Relaxed structures from a DFT study of these cases:
- a P vacancy with added O near the interface of Al2O3 on In-terminated InP(001)
- a P vacancy near the interface of Al2O3 on In-terminated InP(001)

They can include metastable forms and reference structures, such as a clean host or a free molecule. Learned potentials proposed many of the starting structures, and made any amorphous part.

A periodic cell (Al58H2In56O99P47, net moment 1 μB), relaxed in r2SCAN:
262
Lattice="11.8136 0 0 0 11.8136 0 0.3338 0.4991 31.6408" pbc="T T T"
In 0.5 0.136 0.067
In 8.976 3.059 0.148
O 7.897 10.857 0.101
In 2.748 3.316 0.224
In 11.503 6.29 0.158
In 6.067 0.037 0.429
In 8.92 9.229 0.901
In 2.925 9.081 0.991
P 4.516 4.748 1.554
P 7.414 1.774 1.707
P 10.289 4.642 1.698
P 1.545 1.71 1.819
P 1.355 7.397 1.844
P 7.311 7.483 1.761
P 10.645 10.774 1.86
P 4.55 10.626 2.034
In 8.969 0.3 3.214
In 11.824 3.19 3.197
In 5.898 3.271 3.152
In 3.063 6.064 3.232
In 8.846 6.089 3.254
In 0.045 9.101 3.318
In 2.978 0.321 3.389
In 5.976 8.981 3.377
P 1.553 4.604 4.707
P 7.389 4.631 4.747
P 10.364 7.57 4.722
P 7.51 10.557 4.697
P 4.549 1.764 4.75
P 10.378 1.761 4.764
P 4.429 7.568 4.798
P 1.558 10.544 4.796
In 6.008 0.213 6.191
In 11.854 0.23 6.213
In 3.019 3.165 6.241
In 8.891 3.194 6.245
In 0.075 6.111 6.183
In 8.935 9.073 6.225
In 5.955 6.109 6.251
In 3.006 9.082 6.289
P 1.547 1.672 7.707
P 7.454 1.681 7.719
P 4.496 4.626 7.73
P 10.404 4.66 7.697
P 1.517 7.582 7.716
P 7.445 7.602 7.704
P 10.407 10.546 7.707
P 4.52 10.566 7.702
In 3.023 0.194 9.202
In 8.941 0.21 9.195
In 5.99 3.161 9.212
In 11.877 3.16 9.168
In 3.007 6.102 9.178
In 8.934 6.135 9.191
In 5.968 9.072 9.19
In 11.861 9.062 9.205
P 4.5 7.554 10.649
P 4.505 1.679 10.673
P 10.431 1.683 10.669
P 1.528 4.641 10.656
P 7.482 4.647 10.689
P 10.407 7.578 10.706
P 1.533 10.527 10.687
P 7.459 10.537 10.653
In 6.025 0.225 12.139
In 3.006 3.161 12.115
In 2.973 8.965 12.122
In 11.877 0.2 12.189
In 9.01 3.196 12.167
In 5.981 6.116 12.17
In 11.884 6.081 12.189
In 8.903 9.062 12.158
P 4.504 10.464 13.476
P 1.544 1.741 13.64
P 7.517 1.727 13.593
P 4.482 4.604 13.625
P 10.346 10.553 13.631
P 10.503 4.596 13.748
P 1.527 7.532 13.712
P 7.481 7.55 13.664
In 3.059 11.956 14.898
In 5.985 9.113 15.032
In 6.012 3.159 15.071
In 11.681 8.946 15.106
In 9.019 0.351 15.158
In 2.956 5.932 15.166
In 9.004 6.1 15.186
In 11.948 3.109 15.34
P 1.408 10.628 16.316
P 4.717 1.376 16.389
O 1.881 4.327 16.517
P 4.551 7.515 16.531
P 7.319 10.751 16.476
P 7.508 4.531 16.633
P 10.598 1.505 16.826
P 10.527 7.408 16.762
In 3.065 2.743 17.562
In 2.905 9.079 17.564
In 8.871 9.098 17.559
In 6.403 6.399 17.914
In 8.965 2.921 18.149
In 1.55 5.667 18.207
O 1.433 7.744 18.341
In 6.092 0.306 18.438
O 7.308 8.091 18.601
In 0.932 11.756 18.558
O 1.54 1.949 18.781
O 7.775 1.397 19.143
O 4.354 3.335 19.098
O 2.629 10.4 19.192
H 9.535 4.031 19.348
O 8.544 10.254 19.39
O 3.278 5.96 19.619
O 4.349 0.713 19.738
O 0.72 4.583 19.841
Al 0.8 8.318 19.84
O 5.566 10.213 19.785
O 5.995 5.853 19.932
O 11.134 9.236 19.935
Al 7.081 9.288 19.894
Al 4.568 4.811 19.954
Al 1.096 2.873 20.212
Al 10.009 10.698 20.339
Al 3.947 10.883 20.285
O 11.586 11.666 20.266
Al 4.349 2.241 20.727
O 11.767 7.067 20.824
Al 7.92 1.432 20.942
O 11.383 2.464 20.979
O 2.224 8.348 20.962
O 6.212 2.208 21.112
Al 3.037 6.822 21.135
O 2.554 2.907 21.216
O 9.497 0.492 21.324
Al 0.395 5.485 21.331
O 7.092 8.252 21.386
O 4.685 4.033 21.545
Al 6.153 6.718 21.506
Al 10.787 8.421 21.612
O 8.483 3.074 21.702
O 9.459 9.684 21.725
Al 11.335 0.805 21.843
O 3.148 10.654 21.948
Al 10.215 3.257 22.095
Al 6.68 3.679 22.119
O 2.064 5.631 22.07
O 4.488 6.906 22.089
O 7.251 11.96 22.114
O 4.228 1.172 22.331
O 10.846 4.913 22.319
O 6.862 5.452 22.533
Al 2.094 9.278 22.519
O 1.205 0.906 22.564
Al 3.013 4.065 22.564
O 9.72 7.422 22.643
O 0.272 9.143 22.634
Al 8.326 8.627 22.725
Al 5.901 1.073 22.8
Al 8.894 11.503 22.999
Al 2.816 12.119 23
O 10.778 11.515 23.277
O 10.931 2.314 23.418
O 6.426 2.687 23.566
Al 10.163 6.022 23.604
O 1.549 3.739 23.738
O 2.791 8.09 23.693
O 4.086 4.741 23.851
O 8.425 10.018 23.92
Al 1 2.048 23.958
Al 3.739 6.555 23.967
Al 11.742 10.273 23.993
O 8.744 1.137 24.125
O 7.512 7.725 24.052
Al 7.14 6.03 24.241
O 1.76 10.353 24.197
O 8.856 5.203 24.42
O 2.743 1.236 24.541
O 6.076 0.438 24.573
O 11.635 6.363 24.551
Al 7.249 1.748 24.793
Al 1.103 5.11 24.849
O 5.239 6.853 24.832
Al 10.222 1.631 25.063
Al 2.343 8.959 25.184
Al 8.097 8.966 25.329
O 12.011 1.437 25.403
Al 4.975 4.522 25.363
O 6.709 4.766 25.404
O 2.538 5.97 25.351
O 10.94 9.573 25.393
O 6.295 9.576 25.605
O 9.38 7.605 25.759
Al 8.448 4.136 25.881
Al 11.296 7.773 25.853
O 10.143 3.324 25.95
Al 5.353 8.162 26.042
Al 6.025 11.254 26.048
Al 3.64 1.382 26.063
O 4.563 2.945 26.117
O 7.749 2.51 26.241
O 1.188 8.317 26.33
O 3.667 8.742 26.305
O 0.986 4.282 26.428
O 9.671 0.471 26.462
O 4.512 11.803 26.744
O 8.54 9.735 26.919
Al 10.215 10.53 26.877
Al 0.702 0.978 26.989
O 4.446 5.313 26.976
Al 2.57 5.084 27.125
Al 11.354 3.591 27.222
O 11.051 6.535 27.176
Al 9.284 6.648 27.235
O 6.53 7.448 27.221
O 12.013 11.175 27.222
O 2.343 1.434 27.307
O 8.605 5.049 27.425
O 6.885 12.094 27.397
Al 8.378 1.291 27.576
Al 2.551 8.093 27.703
Al 4.77 3.635 27.877
O 11.489 1.998 28.031
O 1.885 6.432 28.077
Al 5.519 6.319 28.236
Al 7.63 8.861 28.27
O 3.029 3.792 28.352
O 10.78 9.421 28.408
Al 12.049 6.137 28.54
O 4.123 7.553 28.484
Al 5.351 12.16 28.534
O 4.846 2.067 28.614
O 6.123 4.619 28.611
O 6.062 9.678 28.634
O 8.541 2.677 28.747
O 8.81 7.472 28.665
O 11.642 4.432 28.802
O 1.969 9.526 28.821
Al 0.375 10.369 28.757
Al 3.029 1.916 28.938
Al 7.852 4.253 28.896
O 9.188 12.12 29.014
O 3.655 11.941 29.339
Al 10.628 1.23 29.41
Al 5.13 8.541 29.553
Al 9.993 8.399 29.677
O 11.446 7.108 29.797
O 8.457 9.543 29.774
O 6.069 7.072 29.911
O 11.77 11.717 29.883
Al 2.987 10.492 29.958
Al 8.027 11.214 29.99
O 6.425 12.03 30.013
O 1.709 2.156 30.139
Al 0.542 3.501 30.165
O 8.095 4.831 30.602
O 10.886 2.491 30.716
O 4.125 9.349 30.697
H 4.259 3.026 30.842
O 1.261 4.748 31.183
O 10.37 8.445 31.428
O 2.081 10.822 31.421
In 6.771 6.212 31.637

A periodic cell (Al58H2In56O99P47, charge +1), relaxed in r2SCAN:
262
Lattice="11.8136 0 0 0 11.8136 0 0.3338 0.4991 31.6408" pbc="T T T"
In 0.504 0.15 0.057
In 8.978 3.062 0.142
O 7.898 10.864 0.101
In 2.749 3.32 0.217
In 11.504 6.298 0.153
In 6.066 0.041 0.428
In 8.922 9.236 0.896
In 2.929 9.088 0.987
P 4.519 4.752 1.552
P 7.416 1.777 1.705
P 10.29 4.648 1.694
P 1.548 1.718 1.82
P 1.357 7.404 1.841
P 7.317 7.488 1.763
P 10.65 10.78 1.856
P 4.553 10.629 2.036
In 5.899 3.273 3.144
In 8.971 0.302 3.202
In 11.823 3.197 3.186
In 3.062 6.067 3.221
In 8.849 6.09 3.249
In 0.048 9.105 3.31
In 2.979 0.325 3.381
In 5.978 8.982 3.37
P 1.549 4.612 4.704
P 7.39 4.632 4.746
P 10.368 7.571 4.722
P 7.513 10.557 4.694
P 4.551 1.764 4.75
P 10.378 1.766 4.758
P 4.428 7.57 4.794
P 1.56 10.548 4.796
In 6.012 0.209 6.179
In 11.853 0.237 6.197
In 3.014 3.168 6.223
In 8.89 3.193 6.234
In 0.074 6.115 6.179
In 5.95 6.109 6.237
In 8.936 9.071 6.212
In 3.009 9.084 6.277
P 1.544 1.678 7.703
P 7.457 1.675 7.719
P 4.489 4.625 7.722
P 10.4 4.657 7.7
P 1.522 7.588 7.718
P 7.441 7.601 7.698
P 4.528 10.561 7.703
P 10.408 10.55 7.698
In 3.029 0.203 9.173
In 8.943 0.2 9.184
In 5.979 3.152 9.185
In 11.875 3.161 9.162
In 3.004 6.097 9.166
In 8.919 6.128 9.174
In 5.971 9.062 9.185
In 11.869 9.08 9.186
P 4.501 1.679 10.671
P 10.436 1.667 10.675
P 1.523 4.645 10.662
P 7.459 4.633 10.68
P 4.509 7.532 10.656
P 10.4 7.589 10.671
P 1.548 10.548 10.681
P 7.455 10.537 10.663
In 6.012 0.224 12.132
In 3.009 3.163 12.101
In 8.974 3.165 12.127
In 2.991 8.979 12.082
In 8.911 9.051 12.132
In 11.915 0.224 12.192
In 5.961 6.071 12.182
In 11.859 6.107 12.15
P 4.509 10.45 13.484
P 7.48 1.736 13.614
P 7.499 7.514 13.641
P 10.395 10.523 13.607
P 1.567 1.784 13.69
P 4.44 4.58 13.684
P 10.46 4.596 13.677
P 1.518 7.565 13.665
In 3.046 11.93 14.899
In 9.042 0.321 15.049
In 5.98 9.037 14.992
In 5.965 3.144 15.14
In 2.874 5.973 15.136
In 8.934 5.999 15.146
In 11.762 8.979 15.113
In 0.185 3.299 15.286
O 1.422 4.83 16.3
P 4.879 1.16 16.383
P 7.58 10.512 16.37
P 1.385 10.694 16.389
P 4.517 7.503 16.497
P 10.475 1.716 16.703
P 7.422 4.566 16.681
P 10.55 7.283 16.697
In 2.888 9.053 17.533
In 9.005 8.949 17.763
In 0.666 5.872 17.992
In 6.292 6.431 17.988
In 3.368 1.926 18.091
In 0.279 0.343 18.238
In 8.868 3.029 18.208
O 1.416 7.757 18.314
In 6.495 11.839 18.285
O 1.409 2.083 18.679
O 7.278 8.111 18.654
O 7.825 1.402 19.15
O 4.468 3.251 19.179
H 9.6 4.131 19.316
O 2.513 10.07 19.3
O 8.471 10.322 19.391
O 3.358 5.959 19.62
O 0.627 4.688 19.735
O 5.557 10.35 19.73
O 3.944 0.742 19.783
Al 1.003 8.612 19.796
O 11.155 9.333 19.849
Al 4.557 4.775 19.971
O 6.034 5.794 19.977
Al 7.028 9.314 19.95
Al 1.065 2.995 20.157
O 11.499 11.78 20.17
Al 3.794 10.851 20.257
Al 9.988 10.747 20.35
O 11.803 7.171 20.691
Al 4.326 2.231 20.834
O 11.366 2.531 20.934
Al 7.898 1.433 20.974
O 6.189 2.149 21.129
Al 3.055 6.779 21.103
O 2.256 8.302 21.057
O 2.514 2.979 21.178
O 9.471 0.512 21.344
Al 0.378 5.595 21.262
O 7.043 8.269 21.407
Al 6.131 6.704 21.542
Al 10.821 8.435 21.53
O 4.689 4.005 21.591
O 8.462 3.094 21.67
O 9.45 9.651 21.65
Al 11.318 0.876 21.837
O 2.026 5.63 22.039
O 3.127 10.645 21.959
Al 10.202 3.314 22.071
Al 6.632 3.676 22.125
O 4.474 6.893 22.129
O 7.244 11.934 22.131
O 10.85 4.969 22.268
O 4.215 1.158 22.372
O 1.197 0.93 22.546
Al 2.972 4.102 22.574
O 6.854 5.444 22.554
O 9.756 7.438 22.602
O 0.275 9.176 22.592
Al 2.108 9.253 22.559
Al 8.354 8.623 22.711
Al 5.896 1.044 22.832
Al 8.888 11.531 23.024
Al 2.784 12.097 23.018
O 10.773 11.523 23.241
O 10.916 2.324 23.371
O 6.42 2.675 23.569
Al 10.175 6.051 23.592
O 1.54 3.752 23.75
O 2.799 8.108 23.754
O 4.066 4.758 23.862
O 8.459 10.014 23.899
Al 1.005 2.06 23.954
Al 3.749 6.578 23.985
O 7.536 7.726 24.035
Al 11.734 10.283 23.967
O 8.736 1.159 24.132
Al 7.151 6.037 24.248
O 1.754 10.372 24.198
O 8.872 5.215 24.409
O 2.724 1.239 24.546
O 11.643 6.383 24.548
O 6.086 0.433 24.59
Al 7.239 1.76 24.815
O 5.255 6.862 24.848
Al 1.103 5.128 24.862
Al 10.216 1.655 25.063
Al 2.347 8.997 25.222
Al 8.109 8.972 25.319
O 11.998 1.45 25.385
Al 4.975 4.536 25.365
O 6.717 4.766 25.399
O 2.539 5.981 25.372
O 10.949 9.585 25.378
O 6.307 9.578 25.596
O 9.39 7.615 25.754
O 10.149 3.34 25.937
Al 8.456 4.15 25.877
Al 11.306 7.788 25.855
Al 3.638 1.392 26.064
O 4.568 2.952 26.113
Al 5.358 8.174 26.057
Al 6.028 11.25 26.066
O 7.756 2.525 26.253
O 3.678 8.768 26.332
O 0.983 4.295 26.437
O 1.191 8.338 26.353
O 9.672 0.484 26.457
O 4.512 11.812 26.745
O 8.546 9.746 26.908
Al 10.221 10.542 26.87
Al 0.698 0.995 26.976
O 4.456 5.321 26.982
Al 2.575 5.096 27.131
Al 11.349 3.609 27.226
O 11.06 6.544 27.172
Al 9.293 6.659 27.232
O 6.54 7.457 27.227
O 12.017 11.189 27.212
O 2.338 1.448 27.304
O 8.616 5.059 27.421
O 6.888 12.106 27.402
Al 8.383 1.301 27.582
Al 2.558 8.101 27.722
Al 4.777 3.646 27.877
O 11.486 2.011 28.023
O 1.892 6.441 28.089
Al 5.528 6.327 28.242
Al 7.637 8.869 28.265
O 3.034 3.801 28.353
O 10.784 9.436 28.402
Al 12.053 6.148 28.54
O 4.132 7.556 28.495
Al 5.35 12.174 28.538
O 4.849 2.079 28.614
O 6.133 4.627 28.614
O 6.066 9.689 28.622
O 8.819 7.483 28.66
Al 0.381 10.383 28.75
O 8.561 2.689 28.752
O 11.636 4.445 28.808
O 1.972 9.539 28.828
Al 3.029 1.931 28.934
Al 7.863 4.263 28.895
O 9.19 12.128 29.013
O 3.654 11.957 29.34
Al 10.628 1.242 29.406
Al 5.14 8.555 29.554
Al 9.999 8.412 29.673
O 11.455 7.126 29.794
O 8.459 9.552 29.771
O 6.082 7.088 29.915
O 11.775 11.731 29.877
Al 2.991 10.507 29.96
Al 8.028 11.222 29.988
O 6.426 12.037 30.015
O 1.712 2.172 30.141
Al 0.541 3.514 30.166
O 8.103 4.841 30.603
O 10.891 2.497 30.718
O 4.136 9.367 30.697
H 4.267 3.025 30.848
O 1.262 4.759 31.188
O 10.369 8.45 31.427
O 2.088 10.836 31.425
In 6.778 6.22 31.635

A periodic cell (Al58H2In56O99P47, charge +1), relaxed in r2SCAN:
262
Lattice="11.8136 0 0 0 11.8136 0 0.3338 0.4991 31.6408" pbc="T T T"
In 0.499 0.134 0.062
In 8.972 3.052 0.146
O 7.892 10.858 0.106
In 2.745 3.306 0.221
In 11.504 6.28 0.158
In 6.056 0.032 0.424
In 8.909 9.22 0.894
In 2.916 9.071 0.981
P 4.506 4.746 1.543
P 7.401 1.77 1.699
P 10.277 4.637 1.693
P 1.532 1.706 1.815
P 1.346 7.393 1.841
P 7.297 7.478 1.755
P 10.634 10.768 1.849
P 4.534 10.62 2.025
In 5.878 3.261 3.136
In 8.95 0.288 3.193
In 11.8 3.177 3.184
In 3.047 6.052 3.218
In 8.827 6.079 3.241
In 11.84 9.091 3.303
In 2.957 0.309 3.375
In 5.954 8.97 3.361
P 4.525 1.755 4.736
P 1.528 4.593 4.688
P 7.365 4.622 4.733
P 10.342 7.561 4.708
P 7.487 10.547 4.68
P 10.351 1.748 4.752
P 4.407 7.559 4.786
P 1.534 10.535 4.785
In 5.978 0.196 6.163
In 11.822 0.214 6.191
In 2.983 3.148 6.214
In 8.858 3.178 6.222
In 5.929 6.096 6.229
In 11.861 6.095 6.154
In 8.904 9.059 6.199
In 2.978 9.069 6.266
P 1.513 1.654 7.69
P 7.414 1.666 7.698
P 4.451 4.618 7.701
P 10.371 4.646 7.673
P 1.485 7.567 7.691
P 7.414 7.592 7.688
P 10.372 10.53 7.689
P 4.491 10.552 7.685
In 11.835 3.142 9.132
In 2.975 6.096 9.146
In 2.984 0.172 9.172
In 8.893 0.186 9.16
In 5.926 3.138 9.163
In 8.907 6.122 9.156
In 11.819 9.033 9.168
In 5.931 9.056 9.167
P 10.385 1.662 10.635
P 1.485 4.634 10.622
P 7.409 4.644 10.627
P 4.456 7.545 10.638
P 7.416 10.521 10.64
P 4.451 1.665 10.653
P 10.376 7.557 10.694
P 1.503 10.481 10.658
In 5.961 0.202 12.106
In 2.955 3.165 12.069
In 8.901 3.17 12.064
In 5.946 6.107 12.135
In 2.931 8.938 12.122
In 8.862 9.037 12.126
In 11.827 11.957 12.112
In 11.87 6.07 12.162
P 4.439 10.465 13.476
P 1.492 1.703 13.573
P 7.465 1.701 13.552
P 4.461 4.572 13.596
P 10.36 4.612 13.645
P 7.428 7.545 13.646
P 10.314 10.52 13.602
P 1.503 7.488 13.746
In 2.996 11.956 14.904
In 11.489 2.787 14.978
In 5.992 3.141 15.043
In 5.947 9.12 15.006
In 8.911 0.266 15.103
In 11.648 8.938 15.101
In 3.086 5.995 15.153
In 8.942 6.112 15.183
P 1.351 10.65 16.338
P 4.682 1.378 16.371
P 7.267 10.721 16.483
P 7.454 4.538 16.623
P 4.563 7.556 16.574
P 10.496 7.399 16.75
P 10.477 1.427 16.793
O 2.319 4.657 16.776
In 2.908 9.136 17.545
In 3.134 2.806 17.585
In 8.871 9.11 17.566
In 6.418 6.418 17.949
In 8.911 2.93 18.114
O 1.444 7.769 18.339
In 6.083 0.322 18.446
In 1.684 5.748 18.373
O 7.314 8.117 18.619
In 0.99 11.799 18.59
O 1.544 2.031 18.74
O 7.765 1.408 19.141
O 4.393 3.382 19.128
O 2.655 10.427 19.195
H 9.58 4.01 19.285
O 8.572 10.28 19.378
O 4.343 0.749 19.738
O 3.351 6.02 19.683
O 5.591 10.26 19.793
O 0.752 4.625 19.853
Al 0.832 8.362 19.854
Al 7.106 9.324 19.91
O 11.17 9.279 19.935
Al 4.622 4.84 20.008
O 6.047 5.873 19.966
Al 1.117 2.904 20.215
Al 10.035 10.735 20.339
Al 3.968 10.915 20.303
O 11.611 11.719 20.263
Al 4.373 2.267 20.75
O 11.797 7.097 20.817
Al 7.934 1.455 20.944
O 11.403 2.507 20.976
O 2.254 8.383 20.969
O 6.232 2.235 21.119
O 2.575 2.94 21.215
Al 3.075 6.871 21.206
O 9.517 0.52 21.317
Al 0.413 5.522 21.361
O 7.116 8.288 21.395
Al 6.196 6.75 21.541
O 4.707 4.05 21.583
Al 10.807 8.45 21.612
O 8.504 3.099 21.698
O 9.477 9.708 21.714
Al 11.35 0.849 21.861
O 3.167 10.68 21.952
Al 10.232 3.288 22.101
Al 6.71 3.698 22.141
O 2.085 5.658 22.085
O 4.534 6.934 22.126
O 7.27 11.979 22.111
O 4.25 1.189 22.335
O 10.859 4.944 22.327
Al 2.111 9.31 22.535
O 1.23 0.937 22.563
Al 3.029 4.088 22.587
O 6.888 5.469 22.555
O 9.746 7.448 22.641
O 0.292 9.168 22.632
Al 8.353 8.652 22.732
Al 5.923 1.085 22.814
Al 8.912 11.525 23.003
Al 2.834 12.142 23.01
O 10.797 11.532 23.27
O 10.951 2.32 23.405
O 6.448 2.699 23.578
Al 10.173 6.054 23.622
O 1.562 3.763 23.743
O 2.807 8.106 23.694
O 4.1 4.761 23.876
O 8.45 10.039 23.922
Al 1.024 2.067 23.969
Al 3.762 6.575 24.017
O 7.536 7.745 24.048
Al 11.755 10.294 23.997
O 8.762 1.157 24.124
O 1.779 10.374 24.194
Al 7.149 6.055 24.267
O 8.871 5.224 24.431
O 2.761 1.26 24.545
O 6.096 0.446 24.574
O 11.656 6.386 24.552
Al 7.268 1.756 24.808
Al 1.118 5.134 24.864
O 5.272 6.879 24.853
Al 10.238 1.645 25.07
Al 2.359 8.98 25.189
Al 8.115 8.983 25.333
O 12.027 1.447 25.402
Al 5 4.51 25.377
O 6.729 4.774 25.413
O 2.55 5.998 25.366
O 10.955 9.59 25.393
O 6.316 9.589 25.608
O 9.4 7.617 25.757
O 10.166 3.339 25.942
Al 8.469 4.148 25.886
Al 11.314 7.793 25.861
Al 3.652 1.389 26.076
O 4.587 2.94 26.126
Al 5.372 8.185 26.067
Al 6.039 11.264 26.053
O 7.771 2.523 26.25
O 1.204 8.335 26.331
O 3.684 8.764 26.303
O 1.005 4.295 26.434
O 9.685 0.483 26.462
O 4.522 11.805 26.744
O 8.557 9.746 26.923
Al 10.229 10.543 26.885
Al 0.712 0.991 26.995
O 4.464 5.313 26.977
Al 2.589 5.094 27.14
Al 11.367 3.607 27.226
O 11.071 6.548 27.176
Al 9.303 6.659 27.236
O 6.561 7.455 27.225
O 12.025 11.187 27.222
O 2.353 1.446 27.313
O 8.631 5.057 27.429
O 6.896 12.109 27.395
Al 8.391 1.299 27.582
Al 2.566 8.106 27.703
Al 4.787 3.64 27.887
O 11.496 2.011 28.03
O 1.902 6.446 28.083
Al 5.543 6.323 28.234
Al 7.649 8.867 28.275
O 3.047 3.802 28.362
O 10.794 9.43 28.41
Al 12.065 6.15 28.543
O 4.148 7.563 28.464
Al 5.36 12.166 28.536
O 4.858 2.072 28.62
O 6.145 4.623 28.609
O 6.078 9.683 28.63
O 8.829 7.48 28.666
O 8.571 2.684 28.753
O 11.653 4.446 28.804
O 1.982 9.535 28.815
Al 0.388 10.379 28.758
Al 3.041 1.924 28.948
Al 7.873 4.259 28.898
O 9.195 12.122 29.012
O 3.665 11.948 29.342
Al 10.629 1.243 29.409
Al 5.144 8.546 29.549
Al 10.01 8.404 29.681
O 11.468 7.125 29.798
O 8.471 9.549 29.78
O 6.077 7.075 29.908
O 11.774 11.729 29.878
Al 2.998 10.498 29.956
Al 8.035 11.218 29.994
O 6.433 12.032 30.01
O 1.714 2.166 30.14
Al 0.543 3.507 30.168
O 8.102 4.835 30.604
O 10.89 2.498 30.717
O 4.133 9.35 30.692
H 4.262 2.999 30.855
O 1.263 4.753 31.188
O 10.365 8.43 31.436
O 2.079 10.819 31.412
In 6.772 6.209 31.633
